Computed values

| Formula | Space group | Theory | Remark | Mixing energy relative to Zr₃SSe₅ and Zr₃TeSe₅ in the Cm structure [meV atom⁻¹] |
|---|---|---|---|---|
| Zr₆TeSSe₁₀ | #1 | DFT-LDA | doubtful: it includes the strain energy of another functional's geometry | 2.375 |